formula & case & method & remark & energy of the overall reaction per atom removed [eV] \\
\hline
fluorinated monoclinic ZrO2(-111), with 18.0 F per nm² & reaction Zr* + 4 F* + 2 CO(g) → Zr vacancy + ZrF4(CO)2(g) at a top Zr atom (originally bonded to 6 F; already out on the surface, 6.4 Å from its lattice site), in a rebuilt form of the surface, 1.33 nm² cell & rev-vdW-DF2//r2SCAN+rVV10 & not checked against measurements; the surface has many rebuilt forms, and lower ones may exist; the surface is metastable, as it has a lower form & 1.53 \\